Computed values

| compound | space group | case | method | average outward breathing displacement of the defect's nearest neighbours [Å] | max. displacement of host atoms [Å] |
|---|---|---|---|---|---|
| InGa6P7 | P1 | neutral phosphorus vacancy (site 3 of 4), periodic cell with 28 atoms | r2SCAN | -0.145 | 0.528 |
| barium hafnium sulfide | R-3c | neutral barium vacancy, periodic cell with 30 atoms | r2SCAN | 0.072 | 0.105 |
| B5N3P2 | Imm2 | neutral boron on the phosphorus site, periodic cell with 70 atoms | r2SCAN | -0.152 | 0.232 |
| ordered Zr0.75Ti0.25Te2 | C2/m | neutral tellurium vacancy (site 1 of 4), periodic cell with 24 atoms | r2SCAN+D3(BJ) | 0.345 | 0.412 |
| RbKAuP | Amm2 | neutral potassium on the gold site, periodic cell with 32 atoms | r2SCAN | 0.452 | 0.722 |
| Ba6Mg7 | R-3m | neutral barium vacancy (14-fold site), periodic cell with 26 atoms | r2SCAN | -0.209 | 0.940 |
| ordered ZnS0.75Te0.25 | P-4m2 | neutral zinc on the tellurium site, periodic cell with 32 atoms | PBEsol | -0.128 | 0.365 |
| Pt3Cu2Al10 | C2/m | neutral aluminum vacancy (site 2 of 5), periodic cell with 45 atoms | r2SCAN | -0.023 | 0.054 |